PBEsol run on TiPdSi2 (Pmc21), (010) surface plane, 9.5 Å slab finished: electron work function = 4.71 eV
PBE run on ordered Zr0.5Ti0.5Si (Pmn21), (010) surface plane, 6.8 Å slab finished: electron work function = 2.71 eV
PBEsol run on HfMoSi (Pnma), (010) surface plane, 5.2 Å slab finished: electron work function = 4.09 eV
r2SCAN+D3(BJ) run on SrAuSi3 (I4mm), (100) surface, 6.6 Å film finished: electron work function = 3.98 eV